DFT results

AgAuIn4 [P4/nbm], (1,1) superlattice by r²SCAN -> energy of formation -0.13 eV/atom
AlCa4CdPt4 [Pmmn], (2,2) superlattice by r²SCAN -> energy of formation -0.97 eV/atom
Mn2Ta4VW [P4/mmm], (1,1) superlattice by PBEsol -> energy of formation -0.14 eV/atom
PbRhSn [Cmce], (1,1) superlattice by SCAN (remark: doubtful: it includes the strain energy of another functional's geometry) -> energy of formation -0.23 eV/atom
Nb5V5Pd2 [Pmmm], 1 + 1 superlattice by LDA (remark: doubtful: it includes the strain energy of another functional's geometry) -> energy of formation 0.01 eV/atom
TaMoCr2C2 [Pm] by r²SCAN -> energy of formation -0.15 eV/atom
ordered Ba0.5Ca0.5HgGe [P-3m1], (1,1) superlattice by r2SCAN-L (remark: doubtful: it includes the strain energy of another functional's geometry) -> energy of formation -0.49 eV/atom
BNb2P [P63/mmc] by PBEsol -> energy of formation -0.91 eV/atom
Mn2Ga2Se5, sheet by PET-OMat-S (machine-learned potential) (remark: not the ground state; doubtful: it includes the strain energy of another functional's geometry) -> energy of formation -0.50 eV/atom
MoIrCo2 [Amm2] by MACE-MPA-0 (machine-learned potential) -> energy of formation -0.12 eV/atom
Cr2C [I4/mcm] by mBEEF (remark: doubtful: it includes the strain energy of another functional's geometry) -> energy of formation 0.29 eV/atom
Ti2Au [I4/mmm] by r2SCAN+rVV10 (remark: doubtful: it includes the strain energy of another functional's geometry) -> energy of formation -0.38 eV/atom
AgCuPd3Sb [Pmma], (2,2) superlattice by PET-MAD-S 1.6 (machine-learned potential) -> energy of formation -0.24 eV/atom
MoO3 [P63] by HSE06 -> energy of formation -1.85 eV/atom; vs measured: MoO3 (Pnma): formation enthalpy = -714 kJ/mol
CMgZn [P4/nmm], (1,1) superlattice by PBEsol -> energy of formation 0.45 eV/atom
Hf4Fe3Ir [P4/mmm] by BEEF-vdW (remark: doubtful: it includes the strain energy of another functional's geometry) -> energy of formation -0.46 eV/atom